Simulation summary

| compound | case | theory | remark | activation energy Ea referenced to the adsorbed state [eV] | ETS relative to the separated reactants [eV] |
|---|---|---|---|---|---|
| a-HfO₂ (6.7 OH/nm²) | reaction C8H11O2Si* + H2O → C8H12O3Si + H* at a full inhibitor layer of trimethoxy(phenyl)silane (bound by SiPh(OMe)3 + H* → SiC8H11O2* + CH4O; 2.5 per nm²), surface cell area 1.19 nm² | optB88-vdW//r²SCAN+rVV10 | r2SCAN+rVV10 missed its lab check on layers' densities and losses; a higher saddle may lie on the way; one patch of a glass that a learned potential made | 1.49 | 0.84 |